tetragonal Mn2NiLaN3 [I4/mmm, No. 139]; r²SCAN; heat of formation: -0.73 eV per atom
NiTi2NbN5 [C2/m]; r²SCAN; heat of formation: -1.11 eV per atom
rhombohedral Na2BaTc2O11P2 [R32, No. 155]; HSE06; heat of formation: -2.21 eV per atom
hexagonal Mg3YAsP2 [P6_3mc, No. 186]; r2SCAN+rVV10; heat of formation: -1.06 eV per atom
rhombohedral MgLa2SiO6 [R-3, No. 148]; r²SCAN; heat of formation: -3.45 eV per atom
monoclinic Ta2Fe4O9 [C2, No. 5]; r2SCAN+U+rVV10; heat of formation: -2.29 eV per atom
monoclinic YLa5Ge4 [Cc, No. 9]; r²SCAN; heat of formation: -0.88 eV per atom
orthorhombic VAu2Sb [Pmma, No. 51]; r2SCAN+rVV10; heat of formation: -0.12 eV per atom
rhombohedral TcMnO3 [R-3, No. 148]; r2SCAN+U; heat of formation: -1.88 eV per atom
triclinic Ta2SiO7 [P-1, No. 2]; r2SCAN+rVV10; heat of formation: -3.09 eV per atom
La2Mg3N4 [P21/m]; r²SCAN; heat of formation: -1.11 eV per atom
tetragonal BiIn2Na [I4/mmm, No. 139]; r2SCAN+rVV10; heat of formation: -0.16 eV per atom